Simulation summary

Task: estimate the HSE06 on r2SCAN geometries result for an O atom (bonded to 1 Ga and 3 Zn; to 3 Zn without the defect; 3.88 Å from the defect) at interstitial H (charge -1; as a hydroxyl; nearest metals Zn at 2.3 Å, Zn at 2.4 Å, Zn at 2.5 Å, Ga at 2.5 Å and Zn at 2.7 Å) in amorphous Ga-Zn-O with Ga:Zn = 1:5 (remark: such values missed their lab check; a learned potential made the glass; metals trap two of the electrons, and in HSE06 such forms are almost never as stable as charge +1; includes a lasting rearrangement of the glass).
Answer: electric quadrupole coupling constant C_Q of the O-17 nucleus -2.11 MHz

Task: estimate the DFT-r2SCAN result for an O atom (bonded to 1 Ga and 2 Zn at 1.83 to 1.93 Å) in amorphous oxide with a metal composition of In:Ga:Zn = 2:3:1 (pristine, quenched model 4) (remark: such values missed their lab check; a learned potential made the glass).
Answer: electric quadrupole coupling constant C_Q of the O-17 nucleus 5.34 MHz and EFG asymmetry parameter η 0.13

Q: What does LAK on r2SCAN geometries give for an O atom (bonded to 2 In and 2 Zn; 2.86 Å from the defect) at an O vacancy (charge 0; the missing O was bonded to 4 Zn; nearest metals Zn at 1.6 Å, Zn at 1.7 Å, Zn at 1.8 Å, Zn at 2.5 Å and In at 3.0 Å) in amorphous In-Zn-O with In:Zn = 1:5 (remark: such values missed their lab check; a learned potential made the glass; it may ionize in a larger cell)?
A: The electric quadrupole coupling constant C_Q of the O-17 nucleus is 2.59 MHz.

Task: estimate the LAK on r2SCAN geometries result for an O atom (bonded to 2 In and 1 Ga; 3.60 Å from the defect) at interstitial H (charge -1; as a hydroxyl; nearest metals In at 2.4 Å, Ga at 2.5 Å, Ga at 2.7 Å, In at 2.8 Å and In at 2.8 Å) in amorphous In-Ga-Zn oxide (In:Ga:Zn = 1:4:1) (remark: such values missed their lab check; a learned potential made the glass; metals trap two of the electrons, and in HSE06 such forms are almost never as stable as charge +1; includes a lasting rearrangement of the glass).
Answer: electric quadrupole coupling constant C_Q of the O-17 nucleus 6.44 MHz

Q: What does LAK on r2SCAN geometries give for an O atom (bonded to 4 Zn; 3.81 Å from the defect) at interstitial H (charge -1; as a hydroxyl; nearest metals Zn at 2.2 Å, In at 2.5 Å, Zn at 2.5 Å, Zn at 2.6 Å and Zn at 2.7 Å) in amorphous In-Zn oxide (In:Zn = 1:2) (remark: such values missed their lab check; a learned potential made the glass; it may ionize in a larger cell; metals trap two of the electrons, and in HSE06 such forms are almost never as stable as charge +1; includes a lasting rearrangement of the glass)?
A: The electric quadrupole coupling constant C_Q of the O-17 nucleus is -1.98 MHz.

Task: estimate the LAK on r2SCAN geometries result for an O atom (bonded to 3 Ga; 3.17 Å from the defect) at an O vacancy holding one H (charge -1; as H on metal; the missing O was bonded to 3 Ga; nearest metals Ga at 2.0 Å, Ga at 2.2 Å, Ga at 2.2 Å, Ga at 3.4 Å and In at 3.5 Å) in amorphous In-Ga-O with In:Ga = 1:5 (remark: such values missed their lab check; a learned potential made the glass; it may ionize in a larger cell; metals trap two of the electrons, and in HSE06 such forms are almost never as stable as charge +1).
Answer: electric quadrupole coupling constant C_Q of the O-17 nucleus 5.10 MHz

Q: What does HSE06 on r2SCAN geometries give for an O atom (bonded to 3 In; 1.79 Å from the defect) at interstitial H (charge +1; as a hydroxyl; nearest metals Zn at 2.4 Å, In at 2.6 Å, In at 2.7 Å, In at 3.0 Å and In at 3.1 Å) in amorphous In-Zn oxide (In:Zn = 5:1) (remark: such values missed their lab check; a learned potential made the glass)?
A: The electric quadrupole coupling constant C_Q of the O-17 nucleus is 4.26 MHz.

Task: estimate the HSE06 on r2SCAN geometries result for an O atom (bonded to 3 Ga at 1.83 to 1.94 Å) in amorphous Ga-Zn oxide (Ga:Zn = 5:1) (defect-free, quenched sample 5) (remark: such values missed their lab check; a learned potential made the glass).
Answer: electric quadrupole coupling constant C_Q of the O-17 nucleus 5.13 MHz

Q: What does HSE06 on r2SCAN geometries give for an O atom (bonded to 1 In, 1 Ga and 2 Zn; 2.90 Å from the defect) at an O vacancy (charge +2; the missing O was bonded to 1 In, 2 Ga and 1 Zn; nearest metals In at 2.1 Å, Zn at 2.3 Å, Ga at 2.4 Å, Ga at 2.4 Å and In at 2.8 Å) in amorphous In-Ga-Zn oxide (In:Ga:Zn = 1:3:2) (remark: such values missed their lab check; a learned potential made the glass)?
A: The electric quadrupole coupling constant C_Q of the O-17 nucleus is -2.19 MHz.

Task: estimate the HSE06 on r2SCAN geometries result for an O atom (bonded to 2 Ga and 1 Zn; 3.02 Å from the defect) at an O vacancy holding two H (charge 0; as two H on metals; the missing O was bonded to 2 Ga and 1 Zn; nearest metals Ga at 1.7 Å, Ga at 2.0 Å, Zn at 2.4 Å, Zn at 3.0 Å and Zn at 3.3 Å) in amorphous Ga-Zn oxide (Ga:Zn = 1:1) (remark: such values missed their lab check; a learned potential made the glass; the sign means little, as η is near 1).
Answer: electric quadrupole coupling constant C_Q of the O-17 nucleus -3.39 MHz

Q: What does HSE06 on r2SCAN geometries give for an O atom (bonded to 3 In and 1 Ga; 2.98 Å from the defect) at interstitial H (charge +1; as a hydroxyl; nearest metals In at 2.6 Å, Ga at 2.7 Å, In at 2.7 Å, In at 3.3 Å and In at 3.4 Å) in amorphous In-Ga-Zn oxide (In:Ga:Zn = 10:1:1) (remark: such values missed their lab check; a learned potential made the glass; includes a lasting rearrangement of the glass)?
A: The electric quadrupole coupling constant C_Q of the O-17 nucleus is -1.74 MHz.

Task: estimate the LAK on r2SCAN geometries result for an O atom (bonded to 3 In; 3.48 Å from the defect) at an O vacancy holding one H (charge -1; as H on metal; the missing O was bonded to 2 In and 1 Ga; nearest metals Ga at 1.9 Å, In at 2.2 Å, In at 2.3 Å, In at 3.0 Å and In at 3.6 Å) in amorphous In-Ga-O with In:Ga = 2:1 (remark: such values missed their lab check; a learned potential made the glass; it may ionize in a larger cell; metals trap two of the electrons, and in HSE06 such forms are almost never as stable as charge +1; includes a lasting rearrangement of the glass).
Answer: electric quadrupole coupling constant C_Q of the O-17 nucleus 3.53 MHz

Task: estimate the HSE06 on r2SCAN geometries result for an O atom (bonded to 1 In and 2 Ga; 3.78 Å from the defect) at an O vacancy (charge 0; the missing O was bonded to 1 In, 1 Ga and 1 Zn; nearest metals Zn at 1.6 Å, Ga at 1.6 Å, In at 2.2 Å, Ga at 3.2 Å and Ga at 3.7 Å) in amorphous oxide with a metal composition of In:Ga:Zn = 3:2:1 (remark: such values missed their lab check; a learned potential made the glass).
Answer: electric quadrupole coupling constant C_Q of the O-17 nucleus 5.54 MHz

Task: estimate the DFT-r2SCAN result for an O atom (bonded to 2 In and 1 Ga; 3.98 Å from the defect) at an O vacancy holding one H (charge +1; as H on metal; the missing O was bonded to 2 In and 2 Ga; nearest metals Ga at 1.9 Å, In at 2.1 Å, In at 2.3 Å, Ga at 2.5 Å and Ga at 3.7 Å) in amorphous In-Ga oxide (In:Ga = 1:2) (remark: such values missed their lab check; a learned potential made the glass; the structure isn't a minimum in HSE06).
Answer: electric quadrupole coupling constant C_Q of the O-17 nucleus 5.62 MHz and EFG asymmetry parameter η 0.28

Task: estimate the LAK on r2SCAN geometries result for an O atom (bonded to 2 Ga and 1 Zn; 1.99 Å from the defect) at interstitial H (charge +1; as a hydroxyl; nearest metals Ga at 2.3 Å, Ga at 2.6 Å, Ga at 2.7 Å, Ga at 3.1 Å and Ga at 3.3 Å) in amorphous Ga-Zn-O with Ga:Zn = 2:1 (remark: such values missed their lab check; a learned potential made the glass; includes a lasting rearrangement of the glass).
Answer: electric quadrupole coupling constant C_Q of the O-17 nucleus 3.88 MHz

Task: estimate the HSE06 on r2SCAN geometries result for an O atom (bonded to 3 Ga; 3.53 Å from the defect) (the lower in coupling of 2 such) at interstitial H (charge -1; as a hydroxyl; nearest metals Ga at 2.4 Å, Ga at 2.4 Å, Ga at 2.5 Å, Ga at 3.0 Å and Ga at 3.2 Å) in amorphous Ga2O3 (remark: such values missed their lab check; a learned potential made the glass; metals trap two of the electrons).
Answer: electric quadrupole coupling constant C_Q of the O-17 nucleus 5.60 MHz

Q: What does HSE06 on r2SCAN geometries give for an O atom (bonded to 2 In and 2 Ga; 3.76 Å from the defect) at an O vacancy (charge +2; the missing O was bonded to 4 In; nearest metals In at 2.2 Å, In at 2.4 Å, In at 2.7 Å, In at 2.7 Å and In at 3.3 Å) in amorphous In-Ga oxide (In:Ga = 3:1) (remark: such values missed their lab check; a learned potential made the glass; includes a lasting rearrangement of the glass)?
A: The electric quadrupole coupling constant C_Q of the O-17 nucleus is -2.35 MHz.

Q: What does HSE06 on r2SCAN geometries give for an O atom (bonded to 1 In and 2 Ga at 1.83 to 2.20 Å) in amorphous In-Ga-O with In:Ga = 1:1 (pristine, quenched model 5) (remark: such values missed their lab check; a learned potential made the glass)?
A: The electric quadrupole coupling constant C_Q of the O-17 nucleus is 5.11 MHz.

Q: What does LAK on r2SCAN geometries give for an O atom (bonded to 4 In; 3.06 Å from the defect) at an O vacancy holding one H (charge -1; as H on metal; the missing O was bonded to 2 In and 2 Zn; nearest metals Zn at 1.7 Å, In at 1.8 Å, Zn at 2.0 Å, In at 2.4 Å and In at 3.5 Å) in amorphous In-Ga-Zn oxide (In:Ga:Zn = 2:1:3) (remark: such values missed their lab check; a learned potential made the glass; it may ionize in a larger cell; metals trap two of the electrons, and in HSE06 such forms are almost never as stable as charge +1)?
A: The electric quadrupole coupling constant C_Q of the O-17 nucleus is 1.31 MHz.

Task: estimate the LAK on r2SCAN geometries result for an O atom (neighbours Ga at 1.80 Å (which has 4 O), Ga at 1.85 Å (4 O), Zn at 2.11 Å (4 O); 2.68 Å from the defect) at an O vacancy holding one H (charge -1; as H on metal; the missing O was bonded to 2 Ga and 1 Zn; nearest metals Ga at 1.4 Å, Ga at 2.1 Å, Zn at 2.6 Å, Ga at 2.9 Å and Ga at 3.1 Å) in amorphous In-Ga-Zn oxide (In:Ga:Zn = 1:2:1) (remark: such values missed their lab check; a learned potential made the glass; it may ionize in a larger cell; metals trap two of the electrons, and in HSE06 such forms are almost never as stable as charge +1).
Answer: electric quadrupole coupling constant C_Q of the O-17 nucleus 5.43 MHz and EFG asymmetry parameter η 0.39

Task: estimate the DFT-r2SCAN result for an O atom (neighbours Ga at 1.85 Å (which has 4 O), Zn at 2.10 Å (4 O), Zn at 2.11 Å (4 O), In at 2.48 Å (6 O); 1.64 Å from the defect) at an O vacancy (charge +2; the missing O was bonded to 1 In, 1 Ga and 2 Zn; nearest metals Zn at 1.9 Å, Zn at 2.2 Å, Ga at 2.4 Å, In at 2.6 Å and Zn at 3.1 Å) in amorphous oxide with a metal composition of In:Ga:Zn = 5:1:6 (remark: such values missed their lab check; a learned potential made the glass).
Answer: electric quadrupole coupling constant C_Q of the O-17 nucleus -2.94 MHz and EFG asymmetry parameter η 0.78

Task: estimate the DFT-r2SCAN result for an O atom (bonded to 4 In; 3.23 Å from the defect) at an O vacancy holding one H (charge -1; as H on metal; the missing O was bonded to 3 In and 1 Ga; nearest metals Ga at 1.6 Å, In at 1.8 Å, In at 2.3 Å, In at 2.7 Å and In at 3.4 Å) in amorphous oxide with a metal composition of In:Ga:Zn = 3:1:1 (remark: such values missed their lab check; a learned potential made the glass; metals trap two of the electrons, and in HSE06 such forms are almost never as stable as charge +1).
Answer: electric quadrupole coupling constant C_Q of the O-17 nucleus 3.69 MHz and EFG asymmetry parameter η 0.44

Task: estimate the DFT-r2SCAN result for an O atom (of a hydroxyl; neighbours In at 2.13 Å (which has 6 O), In at 2.24 Å (6 O); H at 0.975 Å; 0.98 Å from the defect) at interstitial H (charge +1; as a hydroxyl; nearest metals In at 2.6 Å, In at 2.6 Å, In at 2.8 Å, Zn at 2.9 Å and Zn at 3.1 Å) in amorphous In-Zn-O with In:Zn = 1:1 (remark: such values missed their lab check; a learned potential made the glass).
Answer: electric quadrupole coupling constant C_Q of the O-17 nucleus -5.81 MHz and EFG asymmetry parameter η 0.65

Task: estimate the LAK on r2SCAN geometries result for an O atom (bonded to 3 In; 3.06 Å from the defect) at interstitial H (charge -1; as a hydroxyl; nearest metals Zn at 2.6 Å, In at 2.6 Å, In at 2.9 Å, In at 2.9 Å and In at 3.0 Å) in amorphous In-Ga-Zn oxide (In:Ga:Zn = 2:1:2) (remark: such values missed their lab check; a learned potential made the glass; it may ionize in a larger cell; metals trap two of the electrons, and in HSE06 such forms are almost never as stable as charge +1).
Answer: electric quadrupole coupling constant C_Q of the O-17 nucleus 5.04 MHz

Task: estimate the HSE06 on r2SCAN geometries result for an O atom (bonded to 4 In; 3.79 Å from the defect) at interstitial H (charge +1; as a hydroxyl; nearest metals In at 2.6 Å, In at 2.6 Å, In at 2.6 Å, In at 2.7 Å and Zn at 2.8 Å) in amorphous In-Zn oxide (In:Zn = 2:1) (remark: such values missed their lab check; a learned potential made the glass; includes a lasting rearrangement of the glass).
Answer: electric quadrupole coupling constant C_Q of the O-17 nucleus -3.29 MHz

Q: What does DFT-r2SCAN give for an O atom (bonded to 3 In; to 4 In without the defect; 2.36 Å from the defect) at an O vacancy (charge +2; the missing O was bonded to 2 In, 1 Ga and 1 Zn; nearest metals In at 2.1 Å, Zn at 2.3 Å, Ga at 2.5 Å, In at 2.7 Å and In at 3.4 Å) in amorphous In-Ga-Zn oxide (In:Ga:Zn = 4:2:3) (remark: such values missed their lab check; a learned potential made the glass)?
A: The electric quadrupole coupling constant C_Q of the O-17 nucleus is 4.28 MHz and the EFG asymmetry parameter η is 0.25.

Task: estimate the LAK on r2SCAN geometries result for an O atom (bonded to 1 In, 1 Ga and 2 Zn; to 1 In and 3 Zn without the defect; 2.39 Å from the defect) at an O vacancy (charge 0; the missing O was bonded to 2 In and 1 Ga; nearest metals Ga at 1.5 Å, In at 1.7 Å, In at 2.2 Å, Ga at 3.3 Å and Ga at 3.5 Å) in amorphous oxide with a metal composition of In:Ga:Zn = 1:1:2 (remark: such values missed their lab check; a learned potential made the glass).
Answer: electric quadrupole coupling constant C_Q of the O-17 nucleus -3.65 MHz

Task: estimate the LAK on r2SCAN geometries result for an O atom (bonded to 3 In and 1 Ga; 2.96 Å from the defect) at an O vacancy holding one H (charge -1; as H on metal; the missing O was bonded to 2 In and 1 Zn; nearest metals In at 1.8 Å, In at 1.9 Å, Zn at 2.2 Å, Ga at 3.3 Å and Zn at 3.5 Å) in a-InGaZnO$_4$ (cooling rate 3 K/ps) (remark: such values missed their lab check; a learned potential made the glass; it may ionize in a larger cell; metals trap two of the electrons, and in HSE06 such forms are almost never as stable as charge +1).
Answer: electric quadrupole coupling constant C_Q of the O-17 nucleus -1.78 MHz

Q: What does LAK on r2SCAN geometries give for an O atom (bonded to 1 Ga and 2 Zn; 3.16 Å from the defect) at interstitial H (charge -1; as a hydroxyl; nearest metals Ga at 2.4 Å, Zn at 2.5 Å, Zn at 2.5 Å, Zn at 2.7 Å and Zn at 2.7 Å) in amorphous Ga-Zn-O with Ga:Zn = 1:2 (remark: such values missed their lab check; a learned potential made the glass; metals trap two of the electrons, and in HSE06 such forms are almost never as stable as charge +1; includes a lasting rearrangement of the glass)?
A: The electric quadrupole coupling constant C_Q of the O-17 nucleus is 4.59 MHz.

Task: estimate the HSE06 on r2SCAN geometries result for an O atom (bonded to 1 In and 3 Zn; 3.82 Å from the defect) at interstitial H (charge +1; as a hydroxyl; nearest metals In at 2.5 Å, Ga at 2.5 Å, Zn at 2.9 Å, In at 2.9 Å and In at 3.1 Å) in amorphous oxide with a metal composition of In:Ga:Zn = 5:1:3 (remark: such values missed their lab check; a learned potential made the glass; includes a lasting rearrangement of the glass).
Answer: electric quadrupole coupling constant C_Q of the O-17 nucleus 3.74 MHz